Simulation summary

r2SCAN with HSE06 band edges predicts that Li at the Sr position in double perovskite Sr2MgMoO6 (#87) (growth conditions giving the lowest defect formation energy) (remark: further charges may be stable) has an energy of defect formation with the Fermi level at the gap centre of 1.67 eV.
r2SCAN meta-GGA gives a (110)-oriented surface of Zn2Sn2AsP3 (#5) (top layer half a layer of Zn, then As and, on the other side, top layer half a layer of Zn, then P) an averaged surface energy E_surf of 0.89 J/m2 and an average isotropic surface stress (positive = tensile) of 0.7 N/m.
HSE06 hybrid DFT predicts that a pair made of an O vacancy defect and F at the O position in Si2N2O (#36) has a spin magnetic moment in the +3 charge state of 0 μ_B, a spin magnetic moment in the +1 charge state of 0 μ_B, a spin magnetic moment in the -1 charge state of 0 μ_B and a spin magnetic moment in the -2 charge state of 1 μ_B.
HSE06 hybrid DFT gives antisite La on the Sc sublattice in BaLa2Sc2O7 (#136) a (2+/+) CTL above the VBM of 0.50 eV, a (2+/+) CTL below the CBM of 4.83 eV, a (+/0) CTL above the VBM of 0.50 eV and a (+/0) CTL below the CBM of 4.83 eV.
r2SCAN meta-GGA gives the (100) surface of VAuGa (P4/nmm) (ending in half a plane of VAuGa over VAuGa) an outward relaxation of surface V atoms relative to the slab center of -0.07 Å, an outward relaxation of surface Au atoms relative to the slab center of -0.58 Å and an outward relaxation of surface Ga atoms relative to the slab center of -0.18 Å.
r2SCAN meta-GGA gives a (100)-oriented surface of Sr2Au3GaAl4 (#115) (top layer SrAuGaAl2, then SrAu2Al2) a WF of 3.79 eV.
HSE06 hybrid DFT gives a pair made of an Al vacancy defect and Zn at the Al position in 2H-AlN (remark: Zn_Al–v_Al(-4) may not be converged; Zn_Al–v_Al can rearrange into a lower defect; v_Al can rearrange into a lower defect) an E_bind for (Zn_{Al}-Vac_{Al})⁴⁻ from Zn_{Al}⁻ + Vac_{Al}³⁻ (energy cost of separating the pair) of -1.45 eV.
r2SCAN with HSE06 band edges predicts that La2Ti2SiO9 (#12) (remark: only lower bounds) has a p-type pinning level above the valence band edge of 1.71 eV and an n-type doping limit below the CBM of -0.40 eV.
r2SCAN+rVV10 predicts that TiSnO3 (#11) has a monolayer E_vac − E_VBM of 6.07 eV, a single-layer electron affinity of 3.21 eV, a monolayer thickness t (top to bottom atomic plane) of 4.75 Å, a layer-to-layer distance in the crystal of 5.73 Å and a min. interlayer contact length of 2.75 Å.
HSE06 hybrid DFT predicts that a (001)-oriented surface of AgTaF6 (#132) (top layer half a layer of Ag, then 2 F, from the bulk band edges) has a CBM depth below vacuum of 2.99 eV.
r2SCAN meta-GGA gives the (010) surface of BaV2O6 (C2/m) (ending in BaV2O6 over BaV2O6) an E − E_VBM of occupied surface states of 0.34 eV and a direction-averaged surface stress (tensile positive) of 0.6 N/m.
r2SCAN meta-GGA predicts that a (100)-oriented surface of AgB2S4O16 (#2) (top layer O, then SO2) has an E_surf of 0.09 J/m2.
r2SCAN meta-GGA gives a neutral N vacancy in ScZr4N5 (I4/m) (site 8h at 0.1 0.7 0, N-rich) an energy of formation of 3.76 eV.
r2SCAN with HSE06 band edges gives a Dy vacancy defect in double perovskite Ba2DySbO6 (remark: further charges may be stable) a zero-phonon line for electron capture in charge state +1 of 4.35 eV, a Franck–Condon shift for electron capture at charge +1 of 1.31 eV, an average vibrational quantum for electron capture by a centre of charge +1 of 91 meV, a classical activation energy for non-radiative electron capture by a centre of charge +1 of 1.75 eV, a photoluminescence peak energy for radiative recombination of a conduction-band electron with the defect in charge state +1 of 3.03 eV and a luminescence band width at 300 K for capture of an electron by the defect with charge +1 of 0.84 eV.
r2SCAN with HSE06 band edges gives Nb at the W position in ZnWN2 (#194) a (0/-) CTL above the VBM of 0.01 eV and a (0/-) CTL below the CBM of 0.95 eV.
HSE06 hybrid DFT gives a (100)-oriented surface of Cd2GeP4 (#62) (top layer Cd2GeP2, then 2 P, from the bulk band edges) a valence band maximum below the vacuum level of 5.25 eV.
r2SCAN+rVV10 with HSE06 band edges predicts that Br at the Te position in pyrite-type MgTe2 (#205) (growth conditions giving the lowest defect formation energy) has an energy of defect formation with the Fermi level at the gap centre of 1.16 eV.
r2SCAN+rVV10 with HSE06 band edges gives antisite Se on the W sublattice in WSeS (#164) a (0/-) CTL above the VBM of 0.72 eV, a (0/-) CTL below the CBM of 0.67 eV, a (-/2-) CTL above the VBM of 1.31 eV and a (-/2-) CTL below the CBM of 0.08 eV.
r2SCAN+rVV10 predicts that a (101)-oriented surface of PbCl2-type BaBrCl (top layer Br, then Ba) has an outward relaxation of surface Br atoms relative to the slab center of -0.01 Å.
r2SCAN meta-GGA gives perovskite YScO3 a shortest Sc–O distance of 2.08 Å and a shortest Y–O distance of 2.22 Å.
r2SCAN+rVV10 with HSE06 band edges gives Li at the Mg position in Na14Mg2Te9 (#147) (remark: further charges may be stable) a (0/-) CTL above the VBM of 1.09 eV and a (0/-) CTL below the CBM of 1.94 eV.
DD-RSH-CAM gives an O vacancy defect in BaIn2O4 (#14) (Wyckoff position 4e at (0.09, 0.69, 0.45)) (remark: further charges may be stable) a (2+/0) CTL above the VBM of 3.48 eV and a (2+/0) CTL below the CBM of 0.43 eV.
r2SCAN+U predicts that a random solid solution of NiW0.625Mo0.375O4 (#13) has a heat of formation of -1.87 eV atom⁻¹.
HSE06 hybrid DFT gives S at the O position in clinocervantite (SbO2) (8f lattice site located at 0.19, 0.45, 0.68) (remark: further charges may be stable) a (0/2-) CTL above the VBM of 3.35 eV and a (0/2-) CTL below the CBM of 0.16 eV.
r2SCAN+rVV10 predicts that a (001)-oriented surface of AuIn5Te8 (#5) (top layer Te, then AuIn and, on the other side, top layer InTe2, then Te) has an averaged surface energy E_surf of 0.42 J/m2 and an average isotropic surface stress (positive = tensile) of 0.1 N/m.
r2SCAN meta-GGA predicts that the (0001) surface of TmIr3B2 (P6/mmm) (ending in half a plane of Ir over TmB2) has an E_surf of 2.33 J/m2.
r2SCAN+rVV10 with HSE06 band edges gives vanadium at the In position in Ba3InSe4Br (#140) a (2+/+) CTL above the VBM of 0.80 eV, a (2+/+) CTL below the CBM of 2.35 eV, a (+/0) CTL above the VBM of 1.50 eV, a (+/0) CTL below the CBM of 1.65 eV, a (0/-) CTL above the VBM of 2.15 eV and a (0/-) CTL below the CBM of 1.00 eV.
r2SCAN meta-GGA predicts that a (111)-oriented surface of half-Heusler MnAuSn (top layer Mn, then Au) has a WF of 3.95 eV.
HSE06 hybrid DFT gives a Pd interstitial defect in beta-Si3N4 (#176) a (2+/+) CTL above the VBM of 0.35 eV, a (2+/+) CTL below the CBM of 5.42 eV, a (+/0) CTL above the VBM of 2.02 eV, a (+/0) CTL below the CBM of 3.75 eV, a (0/-) CTL above the VBM of 5.13 eV and a (0/-) CTL below the CBM of 0.64 eV.
r2SCAN+rVV10 with HSE06 band edges gives Co on Mg's site in Mg2CdZn2Te5 (I-4m2) (in the growth that favours it most) an energy of defect formation with the Fermi level at the gap centre of 0.49 eV.
r2SCAN meta-GGA gives the (10-10) surface of Ba3MgRu2O9 (P63/mmc) (ending in Ba2O2 (out of Ba2Ru2O2) over 2 O, 2 Ru (out of Ba2Ru2O2) and 4 O) an outward relaxation of surface O atoms relative to the slab center of -0.02 Å and an outward relaxation of surface Ba atoms relative to the slab center of -0.23 Å.
r2SCAN+rVV10 gives a (10-1)-oriented surface of kermesite (Sb2OS2) (top layer S, then S and 2 Sb) a cleavage energy of 25.7 meV/Å² and a direction-averaged surface stress (tensile positive) of -0.1 N/m.